Simulation summary

DD-PBE0 on HSE06 geometries gives a La–Ga defect pair (La(Zr)–Ga(Zr)) in monoclinic ZrO₂ (#14) (charge -1, spin 1/2, about C1 symmetry, nucleus: Zr with 7 O at 2.03 to 2.37 Å, 2.14 Å from the atom with the most spin) (remark: this charge is never the stable one) a ⁹¹Zr quadrupole coupling constant CQ of -40.2 MHz and a net spin within the atom's Voronoi cell of -0.018 electrons.
HSE gives a W–Ga defect pair (W(Hf)–Ga(Hf)) in hafnium zirconium oxide (HfZrO₄) (#7) (polar orthorhombic phase, Hf and Zr in alternate (001) planes, charge -2, spin 3/2, about C1 symmetry, nucleus: Zr with 7 O at 2.04 to 2.25 Å, 3.43 Å from the atom with the most spin) (remark: not checked against measurements; the sign means little, as η is near 1) a ⁹¹Zr quadrupole coupling constant CQ of -14.8 MHz and an asymmetry parameter of the electric-field-gradient (EFG) tensor of 0.94.